## Ca3Hf4O12Sr in No. 6
r2SCAN results
volume: 12.9 A^3/atom

## (103) LaNi2Si2 surface in No. 139, non-spin-polarized
r2SCAN results
vacuum work function: 3.62 eV

## Ir3Si7 in No. 229
r2SCAN results
magnetic moment: 0.00 μB/atom

## IrRhSnTe in No. 31
r2SCAN+rVV10 results
magnetic moment: 0.00 μB/atom

## (21-31) MoO12Sc6 surface in No. 148
r2SCAN results
specific surface energy: 1.02 J m-2

## La4Cu3RhO12 in P21/c
r2SCAN results
bulk modulus B0: 161 GPa

## (116) TiAl3-type Pt3Ta surface
r2SCAN results
specific surface energy: 2.35 J m-2

## Ba3Fe2O7 in No. 68, V(O)^{0} defect
r2SCAN+U results
change in net spin moment caused by a single vacancy: 2 Bohr magnetons

## Mg31Zn8RuO40 in P4/mmm
r2SCAN results
signed distance to the hull of all other phases (positive above): 35 meV/atom

## AgAsCdS3 in No. 95
HSE06 results
ΔEf: -0.34 eV atom⁻¹

## TlScSiSeS3 in P21
r2SCAN results
volume: 24.2 A^3/atom

## BaBi2O24Ru8 in No. 8
HSE06 results
computed direct band gap: 1.97 eV

## (100) As3In4P surface in No. 215
r2SCAN results
r²SCAN adsorption energy E_ads of molecularly adsorbed CH4: -0.12 eV

## (110) Co8Fe3Ge4Ti surface in No. 221
r2SCAN results
remark: on the TiFeCo4Ge2 side of (110), next to Co and Ti
DFT-r2SCAN energy of side-by-side NH3 dissociation products: -1.86 eV

## HfTa5N10 in Amm2, (011) surface
r2SCAN results
specific surface energy: 0.93 J m-2

## BaRu6Sb2Sc8Sr in No. 99
r2SCAN results
density: 6.14 g cm⁻³
signed distance to the hull of all other phases (positive above): 2 meV/atom
E_coh: 5.15 eV atom⁻¹
electronic density of states at the Fermi level N(EF): 0.45 per eV per atom

## (001) La5Se7 surface in No. 12
RPBE results
E_ads(H) from RPBE: -0.04 eV
E_ads(N) from RPBE: 0.08 eV
hydrogen adsorption energy minus nitrogen adsorption energy calculated with the RPBE functional: -0.12 eV

## Al3O3N in R-3m, (01-12) surface
r2SCAN results
ionization energy: 5.50 eV

## O9Rb2Si4 in No. 176, ion: Cu, by: interstitial, directions: 1
r2SCAN (on a learned potential's structures, which DFT didn't relax again where its forces were small, with any size correction from that potential's own relaxations) results
migration energy Em of Cu_i along the easiest route: 0.54 eV

## La2Pd in No. 227
r2SCAN results
magnetic moment: 0.00 μB/atom

## (11-22) Al3La2Ru surface in No. 194
r2SCAN results
specific surface energy: 1.23 J m-2

## CuGeZr in No. 139
r2SCAN results
ΔEf: -0.64 eV atom⁻¹

## Br4Rb2Si in No. 11
r2SCAN results
ΔEf: -1.33 eV atom⁻¹

## (110) BaSb2Te4 surface in No. 63
r2SCAN+rVV10 results
specific surface energy: 0.39 J m-2